Computed values

compound  symmetry  case  method  isotropic ¹⁷O hyperfine constant A_iso [MHz]  oxygen-17 anisotropic hyperfine constant b, defined by A∥ = a + 2b [MHz]  oxygen-17 quadrupole coupling constant (QCC) [MHz]  asymmetry parameter η  Voronoi atomic spin population ρ [electrons]  s-projected spin magnetization within the atom's PAW sphere [electrons]
quartz (silica)  P3_221, trigonal  (O_i + O_i) complex, charge 0, spin 1, about C1 symmetry, nucleus: O with 2 Si at 1.60 to 1.61 Å, 2.47 Å from the atom with the most spin  HSE06  2.35  0.38  -6.42  0.19  0.001  -0.001